Computed values

CoNi₃GeSi₃ in Pm by PET-OMat-S (machine-learned potential) -> lowest zone-centre optic mode frequency (negative when imaginary) 137.1 1/cm
LiAgGa2 in Fm-3m by PBEsol -> N(E) within ~0.2 eV of E_F 0.291 states/eV per atom, C11 66.68 GPa, C12 66.93 GPa, C44 41.29 GPa
SrIn2HfO6 in R32, at 12 GPa by PET-MAD-S 1.6 (machine-learned potential) -> average volume per atom 12 A^3/atom
HfN in Fm-3m, on the lattice of NbN by PET-OMat-S (machine-learned potential) (remark: without LO-TO splitting) -> ω_max(Γ) 529 1/cm
K4Zr3V2O12 in P-3m1 by r2SCAN -> net spin moment 0.1 μ_B/atom
BaCu in P6₃/mmc, +2.4% (112̄0) biaxial strain by PET-MAD-S 1.6 (machine-learned potential) -> energy relative to the unstrained structure 4.436 meV per atom, mean in-plane stress σ_∥ (positive = tensile) 0.831 GPa
WHfS₂Te₂ in P6̄m2, at the lattice parameters of WReS₂Te₂ by rev-vdW-DF2 -> N(E) within ~0.2 eV of E_F 0.517 states/eV per atom
ordered PbS₀.₅Se₀.₅ in P4/mmm by PBEsol -> relative energy vs. the Pmm2 polymorph 0.00 meV per atom